DFT results

r2SCAN predicts that EuGaAl3 [I4mm] has an interband ε2 (3 eV) of 24 and an interband ε2 (5 eV) of 5.3.

r2SCAN gives SrAu2Ga5 [C2/m] an interband ε2 (3 eV) of 14 and an interband ε2 (5 eV) of 4.1.

r2SCAN predicts that Ba$_{2}$Ga$_{5}$Ge$_{3}$ [P$\bar{4}$m2] has an interband ε2 (0.5 eV) of 48, an interband ε2 (0.75 eV) of 31, an interband ε2 (1 eV) of 37, an interband ε2 (1.25 eV) of 29, an interband ε2 (1.5 eV) of 27 and an interband ε2 (2 eV) of 24.

r2SCAN predicts that La$_{2}$Rh$_{3}$CuAl$_{4}$ [P$\bar{4}$m2] has an interband ε2 (3 eV) of 9.3 and an interband ε2 (5 eV) of 5.6.

r2SCAN predicts that ScZr$_{8}$ [I4/mmm] has an interband ε2 (3 eV) of 16 and an interband ε2 (5 eV) of 6.3.

r2SCAN+rVV10 predicts that AcTl$_{2}$O [P4/nmm] has an interband ε2 (0.5 eV) of 5.8, an interband ε2 (0.75 eV) of 6.4, an interband ε2 (1 eV) of 12, an interband ε2 (1.25 eV) of 18, an interband ε2 (1.5 eV) of 21 and an interband ε2 (2 eV) of 17.

r2SCAN gives Zr$_{2}$AuAl$_{2}$ [C2/m] an interband ε2 (0.5 eV) of 64, an interband ε2 (0.75 eV) of 42, an interband ε2 (1 eV) of 37, an interband ε2 (1.25 eV) of 29, an interband ε2 (1.5 eV) of 21 and an interband ε2 (2 eV) of 16.

r2SCAN predicts that PtCu2Au [Cmmm] has an interband ε2 (0.5 eV) of 44, an interband ε2 (0.75 eV) of 30, an interband ε2 (1 eV) of 25, an interband ε2 (1.25 eV) of 24, an interband ε2 (1.5 eV) of 26 and an interband ε2 (2 eV) of 21.

r2SCAN gives ScRhIr$_{6}$ [Fm$\bar{3}$m] an interband ε2 (0.5 eV) of 172, an interband ε2 (0.75 eV) of 113, an interband ε2 (1 eV) of 60, an interband ε2 (1.25 eV) of 54, an interband ε2 (1.5 eV) of 41 and an interband ε2 (2 eV) of 32.

r2SCAN predicts that Y$_{2}$AuAl$_{2}$ [C2/m] has an interband ε2 (3 eV) of 9.1 and an interband ε2 (5 eV) of 8.7.

r2SCAN gives BaPd2GaAl2 [Cmcm] an interband ε2 (3 eV) of 11 and an interband ε2 (5 eV) of 6.1.

r2SCAN gives LaHfPt$_{2}$Al [I$\bar{4}$m2] an interband ε2 (0.5 eV) of 57, an interband ε2 (0.75 eV) of 38, an interband ε2 (1 eV) of 42, an interband ε2 (1.25 eV) of 28, an interband ε2 (1.5 eV) of 26 and an interband ε2 (2 eV) of 13.

r2SCAN gives ScHf$_{3}$Al$_{8}$ [R3m] an interband ε2 (3 eV) of 16 and an interband ε2 (5 eV) of 11.

r2SCAN gives Ba$_{2}$InTiO$_{6}$ [Fm$\bar{3}$m] an interband ε2 (3 eV) of 0.03 and an interband ε2 (5 eV) of 3.4.

r2SCAN gives La$_{5}$MgGa$_{4}$ [P4/mmm] an interband ε2 (0.5 eV) of 37, an interband ε2 (0.75 eV) of 46, an interband ε2 (1 eV) of 50, an interband ε2 (1.25 eV) of 52, an interband ε2 (1.5 eV) of 33 and an interband ε2 (2 eV) of 23.

r2SCAN gives Pd$_{6}$CuSb [C2/m] an interband ε2 (0.5 eV) of 76, an interband ε2 (0.75 eV) of 52, an interband ε2 (1 eV) of 44, an interband ε2 (1.25 eV) of 34, an interband ε2 (1.5 eV) of 31 and an interband ε2 (2 eV) of 19.

r2SCAN predicts that Zr$_{3}$Cu$_{4}$Si$_{4}$ [Immm] has an interband ε2 (3 eV) of 17 and an interband ε2 (5 eV) of 11.

r2SCAN gives WAl$_{12}$ [Im$\bar{3}$] an interband ε2 (3 eV) of 22 and an interband ε2 (5 eV) of 6.7.

r2SCAN gives Sr2Pd5Ag5 [Pmmm] an interband ε2 (3 eV) of 9.1 and an interband ε2 (5 eV) of 3.5.

r2SCAN gives SrRuSi$_{2}$ [P2$_{1}$/m] an interband ε2 (3 eV) of 11 and an interband ε2 (5 eV) of 6.6.

r2SCAN predicts that BaCaGe4 [Immm] has an interband ε2 (3 eV) of 13 and an interband ε2 (5 eV) of 7.3.

r2SCAN predicts that HfPdCu4 [F-43m] has an interband ε2 (3 eV) of 13 and an interband ε2 (5 eV) of 8.9.

r2SCAN predicts that V5W2Ir [I4/mmm] has an interband ε2 (0.5 eV) of 84, an interband ε2 (0.75 eV) of 61, an interband ε2 (1 eV) of 61, an interband ε2 (1.25 eV) of 42, an interband ε2 (1.5 eV) of 40 and an interband ε2 (2 eV) of 29.

r2SCAN predicts that Sc$_{2}$Pt$_{2}$Ga$_{3}$Al [Cm] has an interband ε2 (0.5 eV) of 43, an interband ε2 (0.75 eV) of 27, an interband ε2 (1 eV) of 24, an interband ε2 (1.25 eV) of 23, an interband ε2 (1.5 eV) of 27 and an interband ε2 (2 eV) of 21.

r2SCAN predicts that ZrV$_{2}$ [P6$_{3}$/mmc] has an interband ε2 (3 eV) of 18 and an interband ε2 (5 eV) of 9.6.

r2SCAN predicts that Ni$_{2}$PdAl$_{3}$ [P4/mmm] has an interband ε2 (3 eV) of 13 and an interband ε2 (5 eV) of 8.3.

r2SCAN gives BaCa$_{2}$Mg [I4/mmm] an interband ε2 (3 eV) of 4.6 and an interband ε2 (5 eV) of 3.0.

r2SCAN predicts that Ni$_{2}$RuRh$_{2}$ [P$\bar{3}$m1] has an interband ε2 (0.5 eV) of 184, an interband ε2 (0.75 eV) of 119, an interband ε2 (1 eV) of 91, an interband ε2 (1.25 eV) of 74, an interband ε2 (1.5 eV) of 54 and an interband ε2 (2 eV) of 30.

r2SCAN gives HfTiZnAl [P4mm] an interband ε2 (3 eV) of 13 and an interband ε2 (5 eV) of 8.5.

r2SCAN predicts that BaSrZn [I4mm] has an interband ε2 (0.5 eV) of 40, an interband ε2 (0.75 eV) of 44, an interband ε2 (1 eV) of 27, an interband ε2 (1.25 eV) of 18, an interband ε2 (1.5 eV) of 14 and an interband ε2 (2 eV) of 11.

r2SCAN gives RbK2(CO3)2 [R-3m] an interband ε2 (3 eV) of 0.00 and an interband ε2 (5 eV) of 0.00.

r2SCAN predicts that LaRhIrSnP [P4/nmm] has an interband ε2 (3 eV) of 15 and an interband ε2 (5 eV) of 11.